DFT results

Q: What does PBEsol ΔSCF on r2SCAN+rVV10 geometries give for a surface Zr atom (bonded to 6 O, and to O of the adsorbate; 1.7 Å below the adsorbate-free surface's top heavy atom) beside intact adsorbed BuOH on ZrO2(-111) (monoclinic, hydroxylated, bridging OH at 4.5 nm⁻²) (coverage = 0.75/nm2) (remark: its lab check passed, but had no case like this; its calibration, in a metal, may not carry over; a bond of the surface opens; less sure for a transition metal in a compound)?
A: The Zr 3d5/2 BE (vs. E_vac of the adsorbate-free surface, one-point calibration to experiment) is 185.82 eV.

Q: What does rev-vdW-DF2 give for Sn adatom on bare WC(0001), W-terminated (remark: the same calculation in r2SCAN+rVV10 missed its lab check on metal adatoms)?
A: The energy of adsorption from the free atom (negative for stable adsorption) is -4.069 eV.